DFT results

[r2SCAN+rVV10] Sc3CNCl2 (P2/m): formation energy from the elements = -1.94 eV atom⁻¹
[PBE0] Lu5B3O12 (P63/m, hexagonal): formation energy from the elements = -3.22 eV atom⁻¹
[DFT-r2SCAN] MnFeS2 (I-42d): formation energy from the elements = -0.81 eV atom⁻¹
[DFT-r2SCAN] NaBaH3 (I4/mcm): formation energy from the elements = -0.47 eV atom⁻¹
[r2SCAN+U] MgNiMnO4 (P4122, tetragonal): formation energy from the elements = -2.07 eV atom⁻¹
[DFT-r2SCAN] RbTiMo2O8 (P-3m1, trigonal): formation energy from the elements = -2.43 eV atom⁻¹
[DFT-PBE] AgBiSCl2 (Cmcm): formation energy from the elements = -0.64 eV atom⁻¹
[DFT-r2SCAN] ZrNbBe2B2 (P63/mmc, hexagonal): formation energy from the elements = -0.68 eV atom⁻¹